Computed values

a free-standing (110) film of 6 cation layers cut from rutile (P42/mnm) TiO2, 2×1 cell, bare, doped with 1 Ge for Ti per 38 Å² cell, dopants in the outermost cation layer
functional: r2SCAN on r2SCAN+rVV10 geometries
remark: not checked against measurements
solution energy (taking up rutile GeO2 and giving off rutile TiO2): 0.232 eV per Ge
dopant-induced shift in the vacuum-level step ΔE$_{vac}$ (dopant side minus far side): 0.02 eV

free-standing ($\bar{1}$11) slab of monoclinic (P21/c) Hf$_{0.5}$Zr$_{0.5}$O$_2$ with 6 cation layers, Hf and Zr in alternate planes, with 2 H2O taken up on each face, doped with 1 Ge for Hf per 44 Å² cell, dopants in the outermost cation layer at the face with the higher vacuum level before doping
functional: r2SCAN+rVV10
remark: not checked against measurements; includes a lasting rearrangement of the host
Ge dissolution energy from rutile-phase GeO$_2$, with monoclinic HfO$_2$ as by-product: 0.483 eV per Ge